DFT results

Q: What does G0W0 from r2SCAN, with the vacuum from r2SCAN give for a (100)-oriented alpha-Mg2GeO4 surface?
A: The G0W0 ionization potential of the most stable surface is 7.77 eV and the electron affinity χ of the lowest-energy surface from G_0W_0 is 0.93 eV.

In the lab, Zn2SiO4 (R-3) shows a band gap of 5.4 eV (willemite).
Task: estimate the DD-RSH-CAM with spin-orbit coupling result for α-Zn2SiO4.
Answer: computed band-gap energy 7.2 eV